Simulation summary

crystal & space group & case & method & atomic volume [Å^3/atom] \\
\hline
Na5LiCl3Br3 & P1 & - & DFT-PBEsol & 30.1 \\
hexagonal TiGaB & P$\bar{6}$m2 & under biaxial strain of -0.5% in the (0001) plane & DFT (r2SCAN) & 12.1 \\